Simulation summary

* Pb3GeO5 [P21], interstitial O, in the growth that favours it most: r2SCAN with HSE06 band edges (remark: further charges may be stable) E_form (E_F at midgap) 1.40 eV
* Ca3Al2O6 (tricalcium aluminate) [I4/mmm], F substitutional on O, at (0, 0.5, 0.08), Wyckoff 8g, synthesis conditions most conducive to this defect: r2SCAN with HSE06 band edges E_form (E_F at midgap) -0.18 eV
* HfInCuS4 [Imma], S vacancy, 8i, frac. coords. 0.25 0.25 0.01, growth conditions minimizing the defect's E_form: r2SCAN with HSE06 band edges (remark: further charges may be stable) E_form (E_F at midgap) 0.80 eV
* CaSiB2O6 [R-3], F substitutional on O, growth conditions giving the lowest defect formation energy: r2SCAN with HSE06 band edges E_form (E_F at midgap) 1.14 eV
* ordered Mg0.75Zn0.25Se [P-43m], Al substitutional on Mg, growth conditions giving the lowest defect formation energy: r2SCAN+rVV10 with HSE06 band edges E_form (E_F at midgap) -0.46 eV
* Si2Se [Cmcm], O substitutional on Se, growth conditions giving the lowest defect formation energy: r2SCAN+rVV10 with HSE06 band edges E_form (E_F at midgap) 1.51 eV
* HgAg2GeS4 [I-42m], H in an interstitial position, growth conditions giving the lowest defect formation energy: r2SCAN with HSE06 band edges E_form (E_F at midgap) 0.82 eV
* AlHg2CuTe4 [Pmn21], Cu antisite on the Al site, growth conditions giving the lowest defect formation energy: r2SCAN+rVV10 with HSE06 band edges E_form (E_F at midgap) 0.23 eV
* MgAg2SiTe4 [I-42m], Sr substitutional on Ag, growth conditions giving the lowest defect formation energy: r2SCAN+rVV10 with HSE06 band edges (remark: further charges may be stable) E_form (E_F at midgap) 1.84 eV
* PbB4O7 (lead tetraborate) [Pmn21], Si substitutional on B, 4b site (0.12, 0.67, 0.49), under growth conditions most favorable to the defect: r2SCAN with HSE06 band edges (remark: further charges may be stable) E_form (E_F at midgap) 1.00 eV
* Sn2BeMgAs4 [I-4], Mg antisite on the Be site, growth conditions giving the lowest defect formation energy: r2SCAN+rVV10 with HSE06 band edges E_form (E_F at midgap) 0.08 eV
* Be3SrO4 [P-62c], Sr self-interstitial, growth conditions giving the lowest defect formation energy: r2SCAN with HSE06 band edges E_form (E_F at midgap) 0.46 eV
* SiSe2 (silicon diselenide) [I-42d], Se self-interstitial, growth conditions giving the lowest defect formation energy: r2SCAN+rVV10 with HSE06 band edges (remark: further charges may be stable) E_form (E_F at midgap) 1.25 eV
* ordered Mg0.5Zn0.5Se [Pmn21], Al substitutional on Zn, growth conditions giving the lowest defect formation energy: r2SCAN+rVV10 with HSE06 band edges E_form (E_F at midgap) -0.32 eV
* ordered Mg0.75Zn0.25O [P-43m], Al substitutional on Zn, growth conditions giving the lowest defect formation energy: r2SCAN with HSE06 band edges (remark: further charges may be stable) E_form (E_F at midgap) -0.78 eV
* ZnCuAgSiTe4 [I-4], Al substitutional on Si, growth conditions giving the lowest defect formation energy: r2SCAN+rVV10 with HSE06 band edges E_form (E_F at midgap) 0.01 eV